First-principles data

| crystal | space group | system | functional | remark | result |
|---|---|---|---|---|---|
| calcium hydride fluoride | #129 | - | GAM | - | formation energy per atom -2.12 eV per atom |
| Mg3Sc2O6 | #160 | - | HSE06 | - | theoretical VBM–CBM gap 4.18 eV |
| KRuO3 | #14 | +1% biaxial strain in the (001) plane, other dimensions held | PBEsol+DMFT | - | theoretical VBM–CBM gap 0.00 eV |
| BaLaCoRuO6 | #82 | - | MACE-MPA-0 (machine-learned potential) | without LO-TO splitting | maximum zone-center phonon frequency (no LO-TO splitting) 575 cm^-1 |
| scheelite-type lutetium orthovanadate | - | +1% uniaxial strain along [110] | HSE06 | - | strong-absorption edge at α = 10 × 10⁴ cm⁻¹ 4.617 eV; reflectance at 589 nm 15.14 %; index of refraction n for 589 nm light 2.274; extinction coefficient κ (λ = 589 nm) 0.000; index of refraction n for 193 nm light 2.271; extinction coefficient κ (λ = 193 nm) 1.090 |
| Fe5Al3 | #229 | +1% biaxial strain in the (001) plane | MEAM (force field) | - | cell volume per atom 12.5 Å3/atom |
| K2SI3Br3 | #42 | +0.8% biaxial strain in the (001) plane | PBEsol | - | cell volume per atom 33.5 Å3/atom |
| MgIn2SnO6 | #164 | - | r2SCAN+D3(BJ) | - | strong-absorption edge at α = 10 × 10⁴ cm⁻¹ 2.988 eV; reflectance at 589 nm 14.04 %; index of refraction n for 589 nm light 2.159; extinction coefficient κ (λ = 589 nm) 0.259; index of refraction n for 193 nm light 1.874; extinction coefficient κ (λ = 193 nm) 0.574 |
| ScMnAsO | #129 | spins up-up-down-down | PBEsol | doubtful | energy relative to the solution from a ferromagnetic initial guess 48.74 meV per Mn atom |
| ordered GaP0.5Sb0.5 | #26 | - | r2SCAN+rVV10 | - | theoretical E_g (direct) 0.476 eV |
| Na2ZnBr4 | #65 | - | PET-OMat-S (machine-learned potential) | - | modulus of rigidity (Hill average) 9.07 GPa; E_Hill 22.70 GPa; ν_H 0.251; isotropic aggregate V_P 2.806 km s⁻¹; v_t (polycrystal) 1.617 km s⁻¹; θ_D from elastic constants 173.0 K |
| RbTiSe2 | #15 | - | LAK | - | maximum local spin moment 0.888 μB |